{"compound": "Ta4MoS10", "space_group": "Cm", "system": "(20-1) surface", "method": "r2SCAN+rVV10", "E_surf [J/m²]": 0.19}
{"compound": "orthorhombic Ni2Pt5Si", "space_group": "No. 55", "method": "r²SCAN", "formation energy per atom [eV atom⁻¹]": -0.32}